Computed values

formula, space group, case, functional, remark, result, expt.
Ba2TlPCl2, P-6m2, -, SevenNet-l3i5 (machine-learned potential), -, formation energy -1.44 eV/atom, -
Sc2Se3, P-3m1, "sheet, 3 layers", LDA, -, calculated smallest direct gap 1.817 eV, bulk Sc2Se3 (Fddd): band gap 2.13 eV
monoclinic Hf3CuGa3, C2/m, "Ta_Hf defect (9-fold site), on 1 of 18 sublattice sites", HSE12s, -, density of states within about 0.4 eV of the Fermi level 0.449 states/eV per atom, -
tetragonal PdNiSn4, P4/mmm, "(101) facet, 7.3 Å thin film", HISS, doubtful, work function 4.61 eV, -
D019 Ti3Sn, -, "Cd_Sn defect, on 1 of 6 sublattice sites", PBEsol, -, substitution energy 1.36 eV, -
pyrochlore In2Si2O7, -, -, TASK, -, electron effective mass 0.34 m_e, -
tetragonal MgAgCu, P4/nmm, "(100) facet, 7.6 Å thin film", r2SCAN+SOC, -, density of states within about 0.2 eV of the Fermi level 0.326 states/eV per atom, -
monoclinic Sc3Ti2TaN6, C2/m, -, r²SCAN, -, lattice constant a 5.343 Å; lattice constant b 9.257 Å; lattice constant c 5.390 Å, -
trigonal Sr3ScTa2O9, P-3m1, "K_Sr defect (site 2 of 2), on 1 of 6 sublattice sites", r²SCAN, -, density of states within about 0.4 eV of the Fermi level 0.150 states/eV per atom, -
tetragonal LiZnPO4, I-4, "(100) facet, 9.5 Å thin film", optB88-vdW, -, electron affinity 3.70 eV, -
Sr7CaNi2S12, R32, -, PET-OMat-S (machine-learned potential), -, volume 23.5 Å³/atom, -
rhombohedral Ba3MoWO9, R3c, -, HSE06, -, formation energy -2.68 eV/atom, -